* GaS on Mo0.75W0.25Se2: r²SCAN+rVV10 interlayer adhesion energy 14.7 meV/Å², vertical distance between the layers 3.52 Å, interface dipole barrier -0.0345 eV
* C2/m Ga<sub>2</sub>O<sub>3</sub>(100)/P-4m2 InGaAs<sub>2</sub>(100) [zincblende (110)] interface, fit 2: r²SCAN+rVV10 with HSE06 band edges valence-band offset (Ga<sub>2</sub>O<sub>3</sub> minus InGaAs<sub>2</sub>) -2.88 eV, conduction-band offset (Ga<sub>2</sub>O<sub>3</sub> minus InGaAs<sub>2</sub>) 0.733 eV
* Sn<sub>2</sub>Mg<sub>2</sub>Sb<sub>3</sub>N(31-1) [No. 5]: r²SCAN surface formation energy 0.42 J/m²
* InSe monolayer supported on Ti<sub>3</sub>C<sub>2</sub>Cl<sub>2</sub>: r²SCAN+rVV10 with HSE06 band edges (remark: this method failed a lab check: a barrier's change between two contacts, against spectra) n-type SBH 0.548 eV, p-type SBH 1.86 eV
* Fm-3m K2Pt(111) on P63mc BeO(0001)A: r²SCAN+rVV10 with HSE06 band edges valence-band offset (K<sub>2</sub>Pt minus BeO) 2.73 eV, conduction-band offset (K<sub>2</sub>Pt minus BeO) -5.04 eV
* I-42m Cu<sub>2</sub>HgGeS<sub>4</sub>(110) covered by Pnma Ni<sub>3</sub>B(011): r²SCAN+rVV10 closest atomic contact across the interface 2.04 Å, potential step due to the interface dipole -0.626 eV
* C2/c Lu<sub>2</sub>SiO<sub>5</sub>(11-1) covered by Im-3m Nb(111): r²SCAN+rVV10 closest atomic contact across the interface 2.10 Å, potential step due to the interface dipole 1.17 eV
* In on Si(111): r²SCAN with HSE06 band edges n-type SBH 0.734 eV, p-type SBH 0.385 eV; vs measured: In on Si: Schottky barrier for electrons 0.66 eV (n-type Si, electrochemically deposited polycrystalline metal, I-V)
* Pnma CaMnO3(010) on Pnna GeAsSe(001): r²SCAN+rVV10 work of separation W<sub>sep</sub> 0.601 J/m², closest atomic contact across the interface 2.74 Å, potential step due to the interface dipole 1.56 eV
* R-3m KPrTe<sub>2</sub>(10-14) covered by Fm-3m Au(111), fit 3: r²SCAN+rVV10 closest atomic contact across the interface 2.83 Å, potential step due to the interface dipole 1.50 eV
* Pnma LaYO<sub>3</sub>(001) covered by Pmn2<sub>1</sub> WTe<sub>2</sub>(001): r²SCAN+rVV10 closest atomic contact across the interface 3.26 Å, potential step due to the interface dipole 0.0225 eV
* PtSeTe on WTeS: HSE06 with r²SCAN's spin-orbit shift computed bandgap of WTeS 1.65 eV, computed bandgap of PtSeTe 1.13 eV